Calculated properties

Q: What does HSE06+rVV10 on r²SCAN+rVV10 geometries give for one W atom on free-standing monolayer 1T-HfS2 with one S vacancy in the upper face (remark: the same calculation in r2SCAN+rVV10 missed its lab check)?
A: The energy at the most stable site relative to an adatom on the pristine sheet is -0.69 eV.

Task: estimate the r²SCAN+rVV10 result for one W adatom on free-standing monolayer 1H-MoS2 with one Mo replaced by Nb (remark: this method missed its lab check; the path crosses beside the opening).
Answer: transition-state energy for passing through the sheet, relative to an adatom on the pristine sheet 0.40 eV

Task: estimate the r²SCAN+rVV10 result for one In atom on a free-standing 1H-WSe2 monolayer with an Se tetravacancy, two adjacent sites vacant in both the top and bottom faces (remark: this method missed its lab check; the highest hop lies on one face, not in the crossing).
Answer: transition-state energy for passing through the sheet, relative to an adatom on the pristine sheet -0.65 eV